r²SCAN ΔSCF on HSE06 geometries predicts that an O atom (bonded to 1 H at 0.96 Å, 2 Zn at 1.96 to 2.07 Å and 1 In at 2.21 Å; bonded to the added H; 2.9 Å into the amorphous InGaZn4O7 from the interface) at Mg on Zn's site with added H (charge +1; 2.2 Å into the amorphous InGaZn4O7 from the interface) in a stack of all-amorphous Al2O3-on-InGaZn4O7 stack (remark: atoms' shifts narrowly missed their lab check; one small model of the interface) has an O 1s core-level shift relative to the same atom in the defect-free structure of 2.26 eV.

hybrid DFT (HSE06) predicts that a Ca–Sn defect pair (Ca_Ga–Sn_Ga) in monoclinic gallium sesquioxide (energetically preferred configuration in each charge state) (remark: the supercell may bias an open shell's anisotropy; it may have changed its form; not checked against measurements) has an ε(+1/0) − E_VBM at -2% biaxial (001) strain of 0.509 eV.

DFT (r2SCAN) gives a Zn atom (bonded to 4 O; 2.42 Å from the defect) (the higher in shift of 2 such) at interstitial H (charge +1; as a hydroxyl; nearest metals Ga at 2.2 Å, Zn at 2.4 Å, Zn at 2.4 Å, Zn at 2.5 Å and In at 2.7 Å) in amorphous InGaZnO4 quenched at 3 K/ps (remark: not checked against measurements; a learned potential made the glass; without the cell's charged background, about 0.2 eV higher per unit of positive charge; with the core hole its sign may differ) a Zn 1s binding energy shift without final-state effects, relative to the Zn average in the defect-free film of 0.12 eV and a change in the atom's initial-state Zn 1s binding energy on introducing the defect of 0.17 eV.

rev-vdW-DF2 gives CH2OH adsorbed on the Rh (100) facet a shortest adsorbate-to-substrate C–Rh bond distance of 2.06 angstrom, a shortest adsorbate-to-substrate O–Rh bond distance of 2.25 angstrom, a C–H bond length in the adsorbate of 1.10 angstrom, a C–O bond length in the adsorbate of 1.45 angstrom and an O–H bond length in the adsorbate of 0.98 angstrom.

r²SCAN+rVV10//rev-vdW-DF2 predicts that Al(CH2CHCH2)(N(CH3)2)2 adsorbed on Ni2Al3(10-11) terminated by aluminum (remark: the same calculation in rev-vdW-DF2 missed its lab check on binding energies) has a G_ads (harmonic), 10 Pa, 200 °C of -1.96 eV, a G_ads (harmonic), 10 Pa, 300 °C of -1.60 eV and a G_ads (harmonic), 10 Pa, 400 °C of -1.23 eV.

hybrid DFT (HSE06) gives a C–N defect pair (C_Si–N_i) in elemental silicon (total magnetic moment 1 μB for q = 0 and 0 μB for q = -1) (remark: such values missed their lab check) an E_rel (q = 0, from the q = -1 geometry) of 0.17 eV, a Huang–Rhys S of the final charge state 0 after a vertical transition at the geometry of charge state -1 of 6.0, an effective phonon frequency ħΩ for charge state 0 in the 0/-1 configuration coordinate diagram of 29 meV, an E_rel (q = -1, from the q = 0 geometry) of 0.16 eV, a Huang–Rhys S of the final charge state -1 after a vertical transition at the geometry of charge state 0 of 5.0 and an effective phonon frequency ħΩ for charge state -1 in the 0/-1 configuration coordinate diagram of 31 meV.

DFT (r2SCAN) gives cubic SrTiO3 (Pm-3m) with W on 3.7% of the Ti sites (6.2×10²⁰ cm⁻³) (periodic array of neutral dopants, at the undoped r2SCAN lattice, site symmetry m-3m) (remark: not checked against measurements; the moment in the relaxation may come from a coarse k-mesh) a M_tot per dopant of 0.29 μ_B.

r²SCAN on r²SCAN+rVV10 geometries predicts that a surface Ru atom (bonded to 2 H and 9 Ru, and to Si of the adsorbate; level with the adsorbate-free surface's top heavy atom; one of 2 alike) beside intact adsorbed SiH2 on Ru(0001) slab with H adatoms in threefold fcc sites at full monolayer coverage (areal coverage of 0.99 per square nanometer) (remark: a bond of the surface opens) has a Bader charge on Ru in the ground state of -0.17 e, an atoms-in-molecules (AIM) charge on Ru with the core vacancy present and its charge counted of -0.46 e and a max–min spread in initial-state Ru 3d5/2 chemical shifts among like atoms of 0.06 eV.

HISS + transition-state theory with r²SCAN prefactors predicts that H interstitial in an amorphous Ga-Zn mixed oxide (Ga:Zn = 1:1 by moles of metal) (162-atom supercell, sample 5) (remark: a learned potential made the glass; the activation energy is too high, to judge by measurements) has a log10 of the defect diffusion coefficient in cm²/s at 100 °C, with the Fermi level at the CBM and trapping at charge -1 of -21.5, a log10 of the defect diffusion coefficient in cm²/s at 200 °C, with the Fermi level at the CBM and trapping at charge -1 of -17.1, a log10 of the defect diffusion coefficient in cm²/s at 300 °C, with the Fermi level at the CBM and trapping at charge -1 of -14.2 and a log10 of the defect diffusion coefficient in cm²/s at 400 °C, with the Fermi level at the CBM and trapping at charge -1 of -12.2.

LAK on r²SCAN geometries gives an O atom (bonded to 2 In and 2 Ga; 3.18 Å from the defect) at an O vacancy (charge +2; the missing O was bonded to 4 In; nearest metals In at 1.8 Å, In at 2.3 Å, In at 2.5 Å, In at 2.8 Å and Ga at 3.5 Å) in a-InGaO (In:Ga = 2:1) (remark: such values missed their lab check; a learned potential made the glass; includes a lasting rearrangement of the glass) a ¹⁷O NMR quadrupolar coupling parameter C_Q of 2.85 MHz.

r²SCAN+rVV10 gives one Re atom on a free-standing 1H-MoSe2 monolayer with a top-bottom Se vacancy pair at the closest possible separation (at its landing site) a Bader charge of Re of -0.23 e, a Hirshfeld-partitioned spin magnetization on Re of 0.34 μ_B, a N↑ − N↓ of 1 μ_B and a closest Re–Mo distance of 2.38 angstrom.

optB88-vdW on rev-vdW-DF2 geometries predicts that an ordered monolayer of the phosphonic acid C6H6F9O3P (R-PO(OH)2 → RPO3H* + ½ H2, R = 1H,1H,2H,2H-perfluorohexyl) on pristine (100) face of TiN (2-molecule cell, 3.2 molecules/nm²) (remark: this kind of calculation missed its lab check; such changes were mostly too negative; noisy by about 0.05 eV) has a WF shift vs. uncoated substrate of 1.57 eV.

hybrid DFT (HSE06) predicts that interstitial Co in ordered GeSe0.75S0.25 in P-1, triclinic (alloy with an ordered atomic arrangement) (remark: a lower state may be missing; less sure for a partly filled d or f shell; a charge may not be stable; this method missed its lab check) has a (2+/+) CTL above the VBM of 0.29 eV, a (2+/+) CTL below the CBM of 1.17 eV, a (+/0) CTL above the VBM of 1.11 eV, a (+/0) CTL below the CBM of 0.36 eV, a (0/-) CTL above the VBM of 1.25 eV and a (0/-) CTL below the CBM of 0.22 eV.

LC-ωPBE-D3(BJ)/SMD//B3LYP-D4 with no outer waters predicts that the aqueous conversion of [Mn(C2H7NO)(OH)(H2O)3]⁺ (octahedral, sextet, ligand bound by 1 alcohol OH and 1 amine N, protonated at coordinated alcohol O) to [Mn(C2H7NO)(OH)(H2O)4]⁺ (octahedral, sextet, ligand bound by 1 amine N, protonated at alcohol O) (balanced by liquid water; ligand, in any protonation state: ethanolamine) (remark: not checked against measurements) has a standard-state Gibbs free energy change (25 °C) of 6.1 kJ mol⁻¹.

DFT (r2SCAN) gives an O atom (bonded to 1 Ga and 3 Zn; 2.58 Å from the defect) at interstitial H (charge -1; as H on metal; nearest metals Zn at 1.7 Å, Zn at 1.9 Å, Zn at 2.0 Å, Zn at 3.1 Å and Zn at 3.4 Å) in In-Ga-Zn oxide (amorphous, 1:3:6 metal atomic ratio) (remark: such values missed their lab check; a learned potential made the glass; usually not the lowest form at this charge; includes a lasting rearrangement of the glass) a ¹⁷O NMR quadrupolar coupling parameter C_Q of 3.12 MHz and an electric-field-gradient (EFG) asymmetry η of 0.75.

HSE06 on r²SCAN geometries predicts that an In atom (bonded to 6 O; 2.81 Å from the defect) at interstitial H (charge -1; as a hydroxyl; nearest metals Ga at 2.3 Å, Zn at 2.5 Å, In at 2.6 Å, In at 2.8 Å and Zn at 2.8 Å) in In-Ga-Zn oxide (amorphous, 3:1:2 metal atomic ratio) (remark: such values missed their lab check, which had only other elements; a learned potential made the glass; it may ionize in a larger cell; metals trap two of the electrons, and in HSE06 such forms are almost never as stable as charge +1; the sign means little, as η is near 1) has a ¹¹⁵In quadrupole coupling C_Q (eQV_zz/h) of -382 MHz.